{"formula": "trigonal F6NaScSr", "sg": "P312", "xc": "r2SCAN", "remark": "doubtful: two programs disagree under PBEsol", "calculated minimum vertical band gap [eV]": 7.928}
{"formula": "rhombohedral BiI6Li2Na", "sg": "R3", "xc": "DD-RSH-CAM", "calculated minimum vertical band gap [eV]": 4.193}